{"formula": "Ni6CuSb", "sg": "#187", "xc": "DFT (r2SCAN)", "resistivity times mean free path along worst axis [×10⁻¹⁶ Ω m²]": 24.7}
{"formula": "Mo5C2", "sg": "C2/c", "xc": "DFT (r2SCAN)", "resistivity times mean free path along worst axis [×10⁻¹⁶ Ω m²]": 17.1}
{"formula": "Ta2Ni3Zn", "sg": "#194", "xc": "DFT (r2SCAN)", "resistivity times mean free path along worst axis [×10⁻¹⁶ Ω m²]": 16.8, "spin polarisation of current [%]": -7}
{"formula": "Zr2Ta4Zn3C3", "sg": "#15", "xc": "DFT (r2SCAN)", "resistivity times mean free path along worst axis [×10⁻¹⁶ Ω m²]": 30.3}
{"formula": "La2GaSe", "sg": "#63", "xc": "r²SCAN+rVV10", "resistivity times mean free path along worst axis [×10⁻¹⁶ Ω m²]": 45.9}
{"formula": "Cu2AgZn8", "sg": "C2/m", "xc": "DFT (r2SCAN)", "resistivity times mean free path along worst axis [×10⁻¹⁶ Ω m²]": 11.9}
{"formula": "ScMg2Al", "sg": "#63", "xc": "DFT (r2SCAN)", "resistivity times mean free path along worst axis [×10⁻¹⁶ Ω m²]": 23.0}
{"formula": "PdV2Te6", "sg": "C2/m", "xc": "r²SCAN+rVV10", "resistivity times mean free path along worst axis [×10⁻¹⁶ Ω m²]": 55.2}
{"formula": "Mn5Pd6Ge", "sg": "#12", "xc": "DFT (r2SCAN)", "resistivity times mean free path along worst axis [×10⁻¹⁶ Ω m²]": 30.4, "spin polarisation of current [%]": 14}
{"formula": "Mn3Al4", "sg": "#12", "xc": "DFT (r2SCAN)", "resistivity times mean free path along worst axis [×10⁻¹⁶ Ω m²]": 33.4}
{"formula": "EuGa", "sg": "#12", "xc": "DFT (r2SCAN)", "resistivity times mean free path along worst axis [×10⁻¹⁶ Ω m²]": 50.9}
{"formula": "La6Ge2PN", "sg": "#14", "xc": "r²SCAN+rVV10", "resistivity times mean free path along worst axis [×10⁻¹⁶ Ω m²]": 107, "spin polarisation of current [%]": 74}